DFT results

hexagonal ScV2B6 (P6/mmm), 50% unlike-species pairs, P6/mmm ordering by PBEsol+DMFT => largest lasting moment of a d shell in the paramagnet 0.171 μB, largest instantaneous moment of a d shell 1.782 μB, mass enhancement of the quasiparticles 1.197
Ga7N5P2 (I-4m2), +2% uniaxial strain along [001] by GGA-PBEsol => density of states within about 0.4 eV of the Fermi level 0.077 states/eV per atom, energy relative to the unstrained cell 2.006 meV/atom, uniaxial stress, positive in tension 2.379 GPa
Ba2Cu2PAs (P-6m2), +3% biaxial strain in the (10-10) plane, other dimensions held by r²SCAN => calculated band gap 0.0 eV
VMoPt8 (P4/m) by HSE => energy of formation -0.4 eV/atom
monoclinic Nb2Co7 (C2/m), at p = 15 GPa by mBEEF => net moment 0.8 μB/atom
orthorhombic ZnAsP (I2_12_12_1) by r²SCAN => density 4.757 g/cm³, mean distance to the nearest neighbour 2.355 Å, lattice constant a 4.296 Å, lattice constant b 7.183 Å, lattice constant c 7.750 Å, mean distance from the Zn site to its 4 nearest neighbours 2.503 Å
monoclinic Au4Ag2In3 (C2/m) by r²SCAN => density of states within about 0.2 eV of the Fermi level 0.292 states/eV per atom
orthorhombic Rh4Cu3Ag2 (Imm2) by r²SCAN (remark: doubtful: it includes the strain energy of another functional's geometry) => energy of formation 0.2 eV/atom
rhombohedral W7Rh6 (R-3m) by r²SCAN => density of states within about 0.4 eV of the Fermi level 0.701 states/eV per atom
monoclinic C6H7NS3 (P2_1/m) by HSE06+D3 => mean electron mass 1.76 m_e
trigonal HgMg3Se3Te (P3m1) by WC (remark: doubtful: it includes the strain energy of another functional's geometry) => energy of formation -0.9 eV/atom
trigonal Cd2Zn4S5Se (P3m1) by PET-OMat-S (machine-learned potential) => bulk modulus 59 GPa
trigonal Pb2SnS2Te (P-3m1) by TASK => mean electron mass 0.18 m_e
monoclinic C4H12AuN2O6 (C2/c) by vdW-DF-C09 => energy of formation -0.6 eV/atom
NbAuIn (P63/mmc) by MS1 => volume 18 Å³/atom
KBa2BiO5 (Immm), -1% biaxial strain in the (010) plane by LAK (remark: doubtful) => hole mass (harmonic mean over directions) 1.900 m_e
hexagonal Pt2PbGa2 (P6_3/mmc) by GGA-PBEsol => volume 19 Å³/atom
tetragonal YAg2Al2 (I4/mmm) by HSE => lowest optical phonon at the zone centre (negative if imaginary) 80.58 cm⁻¹
tetragonal Ti4TaC5 (I4/m) by HSEsol+SOC => calculated band gap 0.0 eV
Ag4TeSe2 (P1), +2% uniaxial strain along [100] by GGA-PBEsol => volume 22 Å³/atom
orthorhombic Co3Ni5 (Pmm2) by HSE => energy of formation -0.1 eV/atom
tetragonal Mg3Cu4Sn (I4/mmm), with the lattice vectors of Mg3Cu4Al by r²SCAN => density of states within about 0.2 eV of the Fermi level 0.235 states/eV per atom
trigonal CaHfN2O8 (P-3) by HSE => calculated smallest direct gap 5.589 eV, hole mass (harmonic mean over directions) 1.673 m_e
BaInAlF6 (P312) by rMS-RPBEl (remark: doubtful: it relaxed to a cell whose proportions differ from the given one's by over 8%) => calculated smallest direct gap 4.952 eV